Crystal  Space group  Method  Magnetic moment [Bohr magnetons per atom]
Rb2TiWO6  R3m  DFT (r2SCAN)  0.0
KCO$_2$(NO$_3$)  P1, #1  DFT (r2SCAN)  0.0
BaTa$_2$S$_4$  P2$_1$2$_1$2$_1$, #19  r2SCAN+rVV10  0.0
Ca$_6$Y$_2$NiGe  Amm2, #38  DFT (r2SCAN)  0.1
Ba$_5$O$_4$S  C2/m, #12  rev-vdW-DF2  0.0
PtSiS  Pca2$_1$, #29  DFT (r2SCAN)  0.0
ordered Ba$_{1.5}$Ca$_{0.5}$Pt  R3m, #160  DFT (r2SCAN)  0.0
CaMnO$_3$ (calcium manganite)  R$\bar{3}$c, #167  DFT (r2SCAN)  0.0